Calculated properties

1. InPCl6 (space group P312): BEEF-vdW formation energy -0.86 eV/atom
2. La2MgZnN (space group P4/mmm), at 3 GPa: HSE06 lowest optical phonon at the zone centre (negative if imaginary) -46.71 cm⁻¹
3. In2Ga2As3P (space group C2): PBEsol formation energy -0.26 eV/atom
4. RbO2Cl (space group C2/c): PBEsol density 2.665 g/cm³, mean distance to the nearest neighbour 1.895 Å, lattice constant a 7.391 Å, lattice constant b 7.344 Å, lattice constant c 7.533 Å, β of the conventional cell 111.2 °
5. YPtAg (space group Cmcm): HSE06 calculated band gap 0.00 eV
6. Hg2Te2Se3S (space group Cm), -1.5% biaxial strain in the (001) plane: HSE06+D3(BJ) lowest optical phonon at the zone centre (negative if imaginary) -49.94 cm⁻¹
7. K3HCl2 (space group P-3m1), +1.5% uniaxial strain along [11-20]: LDA volume 25.7 Å³/atom
8. MgCd2Zn4O7 (space group Cm), +1% biaxial strain in the (001) plane: PBE0 volume 10.8 Å³/atom
9. V4AlMo3 (space group Fmmm): PBEsol bulk modulus 219 GPa
10. RbPbSbCl6 (space group P312): r²SCANh calculated band gap 3.87 eV
11. MgZnGe2O6 (space group C2/c): r²SCAN electron effective mass 0.33 m_e
12. SrLu2S2H4 (space group I4/mmm), +1% uniaxial strain along [100], other dimensions held: AM05 (remark: doubtful: the gap is so narrow that the bands may be crossed or inverted) calculated band gap 0.14 eV
13. CaY2Au3 (space group P4/mmm): rSCAN formation energy -0.89 eV/atom
14. Mo2RhIr (space group Pmmm): GAM density of states within about 0.2 eV of the Fermi level 0.548 states/eV per atom, mean Fermi velocity 5.371 10⁵ m/s
15. SrCaPd2Ga2 (space group P-3m1): LDA density of states within about 0.2 eV of the Fermi level 0.611 states/eV per atom
16. CsRbLiRhBr6 (space group P3m1), +1.5% biaxial strain in the (11-20) plane: PBEsol energy relative to the unstrained cell 1.030 meV/atom, mean in-plane stress, positive in tension 0.355 GPa
17. MnZn5 (space group Cmmm): PBEsol bulk modulus 107 GPa
18. CsAgAsCl6 (space group C2): PBEsol formation energy -0.92 eV/atom
19. TlGaSSe (space group C2/m), +1.5% uniaxial strain along [100]: rVV10 (remark: without LO-TO splitting) highest zone-center phonon 275 cm-1
20. ordered Ba0.75Sr0.25C2 (space group C2): PET-OMat-S (machine-learned potential) formation energy -0.01 eV/atom
21. Bi2AsS2 (space group C2/m): r²SCAN mean distance from S to its nearest neighbour 2.591 Å
22. ordered BCl0.5Br2.5 (space group Pm), at 2 GPa: HSE06+BSE binding energy of the lowest direct exciton 2.090 eV, energy of the lowest bright exciton 4.123 eV, refractive index at 589 nm with excitons 2.015
23. Ta4Mo3Pt (space group Pmmm): HSE06 volume 16.5 Å³/atom
24. BaSr2I6 (space group R-3m): r²SCAN hole mass (harmonic mean over directions) 0.816 m_e